SiO2 on Si(110), Si dangling bond (backed by three Si, a centre of the Pb family) near the interface, 0.7 Å into the Si from interface 2, total charge 0, reaction: Si• + HF → Si-F + H by HISS (remark: one path at one site in one model; the released atom ends up bonded, not free; an end point may not be fully relaxed; more than one step, with one saddle converged; the path dips below its start; not checked against measurements) -> forward reaction barrier 0.89 eV
an O vacancy near the interface of HfO2/SiO2 on Si(001), 2.1 Å into the amorphous SiO2 from interface 3, the second interface of SiO2 with HfO2, total charge 0, reaction: Si-Si + H2 → Si-H + H-Si by HSE (remark: one path at one site in one model; may include a change elsewhere in the stack; not checked against measurements) -> forward reaction barrier 1.91 eV, activation energy of the reverse reaction 3.49 eV, reaction energy, ΔE -1.58 eV
O vacancy in the near-interface region of SiO2 on polar-face 4H-SiC, 3.5 Å into the amorphous SiO2 from interface 1, the Si face, (0001), of 4H-SiC against SiO2, total charge 0, reaction: Si-Si + H2 → Si-H + H-Si by r²SCAN (remark: one path at one site in one model; not checked against measurements) -> forward reaction barrier 1.69 eV, activation energy of the reverse reaction 2.98 eV, reaction energy, ΔE -1.29 eV
regular bond between two silicon atoms near the Si(001)/Si4O5N2 interface, 1.0 Å into the Si from interface 1, total charge 0, reaction: Si-Si + H2O → Si-OH + H-Si by HSE (remark: one path at one site in one model; not checked against measurements) -> forward reaction barrier 2.16 eV, activation energy of the reverse reaction 1.85 eV, reaction energy, ΔE 0.31 eV